DFT results

When Ta3VO10 (#6) is calculated with SevenNet-l3i5 (machine-learned potential), the lowest optical phonon at the zone centre (negative if imaginary) is -147.2 cm⁻¹. We ran r2SCAN on rock-salt ScS (#225) (biaxially strained by -1% in the (001) plane) and found that its lowest optical phonon at the zone centre (negative if imaginary) is 307.3 cm⁻¹.